Ba2Zr7O16 [R-3] was studied in HSE06, where its calculated min. direct gap equals 5.68 eV. Zr2Te3 [R-3, No. 148] was studied in r2SCAN, where its cell volume per atom equals 28.9 Å3/atom. The (10-11) surface plane of Ti2AlC MAX phase was studied in r2SCAN, where its surface energy σ equals 2.26 J m⁻². Within r2SCAN, against HSE06's band edges, a Pd-on-Te antisite defect in SrPdTeO6 [P312, No. 149] is found to have a donor transition level below the conduction band minimum of 2.58 eV, an acceptor level position above Ev of 1.68 eV and a depth ΔE of the deepest defect level from the closer of Ec and Ev of 1.68 eV. A neutral Zn vacancy in MgAuZn2 [I4/mmm, No. 139] was studied in r2SCAN, where its total magnetic moment change ΔM upon vacancy formation equals 0.00 Bohr magnetons. La2Ni12P7 [P-6, No. 174] was studied in r2SCAN, where its net spin moment equals 0.00 μ_B/atom. Within RPBE, W5Mo [Cmmm] is found to have an energy of adsorption of CO (GGA-RPBE) of -1.645 eV. Within HSE06, Cu8TiSn3S12 [P1, No. 1] is found to have a net spin moment of 0.00 μ_B/atom. germanium diarsenide (GeAs2) [Pbam, No. 55] was studied in r2SCAN+D4, where its E_exfol equals 18.9 meV Å⁻². Within r2SCAN, the (10-11) surface plane of TiMoN2 [P-6m2, No. 187] is found to have a surface energy σ of 1.82 J m⁻². Within r2SCAN, CsCl-type CuBe is found to have an average energy of a set of vacancies of 1.02 eV. LiSi2N3 [Cmc2_1, No. 36] was studied in r2SCAN, where its formation energy per atom equals -1.32 eV/atom. Within r2SCAN, an interstitial F atom in TiTaSi [Fddd, No. 70] is found to have a binding energy of an extra fluorine atom to the host lattice of 1.51 eV, a ΔV on adding one F atom of 8.8 Å3 and a change in the cell's net magnetic moment due to a single fluorine interstitial of 0.00 Bohr magnetons. Nd2InTe [Cmcm, No. 63] was studied in r2SCAN+rVV10, where its density ρ equals 7.10 g/cm3, its decomposition energy ΔEd (compound minus competing phases) equals -11 meV atom⁻¹ and its DOS(EF) equals 0.51 per eV per atom. ZnGeTeO6 [P312, No. 149] was studied in r2SCAN (remark: with most of the surface rearranged), where its elongation of the equilibrium crystal shape equals 1, its flatness of the equilibrium crystal shape equals 2.16, its area fraction of the dominant facet family in the Wulff shape equals 37 %, its Wulff-averaged surface energy equals 0.99 J m⁻², its energy of formation of a 5 nm nanocrystal equals -1.341 eV/atom and its Wulff crystal sphericity equals 0.868. Cu3Au4Ga [Pmma] was studied in r2SCAN, where its formation energy per atom equals -0.07 eV/atom. melilite-type Ba2MgGe2O7 was studied in r2SCAN+rVV10, where its net spin moment equals 0.00 μ_B/atom. The (10-11) surface plane of Ba2Zn(PO4)2 [P-3m1, No. 164] was studied in G₀W₀@r2SCAN, with the vacuum from r2SCAN (remark: the crystal distorts in a learned potential), where its ionisation energy of the most stable surface (G₀W₀) equals 7.18 eV and its G0W0 electron affinity of the most stable surface equals -0.35 eV. AgMgCl3 [R-3, No. 148] was studied in r2SCAN+rVV10, where its bulk modulus equals 46 GPa. Ba4BiS2 [Cmcm, No. 63] was studied in LDA, where its density ρ equals 5.41 g/cm3, its decomposition energy ΔEd (compound minus competing phases) equals 49 meV atom⁻¹ and its DOS(EF) equals 0.72 per eV per atom. Within r2SCAN, HfCoGa5 [P4/mmm, No. 123] is found to have a shear modulus μ of 61 GPa and a Young's modulus E of 157 GPa. Hg3Se2S [Imm2] was studied in PBEsol, where its density ρ equals 7.93 g/cm3, its decomposition energy ΔEd (compound minus competing phases) equals 3 meV atom⁻¹ and its DOS(EF) equals 0.01 per eV per atom. Within r2SCAN, Pt5In [Cmmm, No. 65] is found to have a cell volume per atom of 15.9 Å3/atom. Within the study of a defect (r2SCAN+rVV10, against HSE06's band edges), an interstitial N atom in BiIn3S4 [Cc, No. 9] is found to have a defect formation energy (DFE) with EF at the center of the band gap, under defect-favoring growth conditions of 2.72 eV and an interstitial E_f at EF = Eg/2 (elemental chemical potential) of 1.69 eV.